## amorphous InGaZnO4 (cooled at 270 K/ps), In atom (with a share of the trapped electrons; neighbours O at 2.10, 2.24, 2.26 and 2.38 Å; nearest metal In at 2.95 Å; 2.73 Å from the defect) at an O vacancy holding one H (charge -1; as H on metal; the missing O was bonded to 2 In and 1 Ga; nearest metals Ga at 1.6 Å, In at 2.1 Å, In at 2.7 Å, Ga at 3.5 Å and Ga at 3.6 Å)
r²SCAN ΔSCF results
remark: not checked against measurements; a learned potential made the glass; it may ionize in a larger cell; metals trap two of the electrons, and in HSE06 such forms are almost never as stable as charge +1; without the cell's charged background, about 0.2 eV higher per unit of positive charge
In 3d chemical shift in binding energy, referenced to the average of all In sites in the defect-free film: -0.46 eV